1. Ti4Zr4N5 [P-4m2], C-on-N substitution (next to 2 Ti and 4 Zr), doped with 20% carbon: r²SCAN a-axis lattice constant 4.448 angstrom, lattice constant c 9.034 angstrom, ⟨dNN⟩ (dopant site, 6-fold coordination) 2.223 angstrom, lattice volume change on a per-atom basis 1.327 %